First-principles data

Formula	System	Method	Remark	Result
amorphous phase of InGaZnO4 (3 K/ps quench)	O atom (bonded to 2 In and 2 Zn; 3.83 Å from the defect) at interstitial H (charge -1; as a hydroxyl; nearest metals Ga at 2.4 Å, Ga at 2.4 Å, Zn at 2.5 Å, In at 3.1 Å and In at 3.2 Å)	LAK on r²SCAN geometries	such values missed their lab check; a learned potential made the glass; metals trap two of the electrons, and in HSE06 such forms are almost never as stable as charge +1; includes a lasting rearrangement of the glass; the sign means little, as η is near 1	¹⁷O C_Q -2.74 MHz
amorphous SiO2 surface with an OH density of 4.1 nm⁻²	reaction [C2H3O2]* + Ru(acac)3 → acac* + [C2H3O2]Ru(acac)2 (Ru(acac)3 = tris(acetylacetonato)ruthenium) at a full inhibitor layer of acetic acid (bound by AcOH + OH* → C2H3O2* + H2O; 3.4 per nm²), less one molecule per cell,, 1.45 nm² cell	optB88-vdW//r²SCAN+rVV10	not checked against measurements; crowded by its periodic images; one patch of a glass that a learned potential made; the slab has a lower form	reaction barrier from the adsorbed state 2.23 eV